We ran ωB97X-D3(BJ) on gaseous WF5(OSiMe3)⁻ (doublet, anion of: pentafluoro(trimethylsiloxo)tungsten) and found that its q_Hirshfeld(W) is 0.70 e, its lowest net atomic charge on F from Hirshfeld population analysis is -0.30 e, its most positive Hirshfeld charge on a single F atom is -0.25 e, its Hirshfeld charge on the trimethylsiloxo ligand is -0.28 e, its W Hirshfeld spin population is 0.79 and its lowest Hirshfeld spin population (N_α − N_β) on one F atom is 0.00.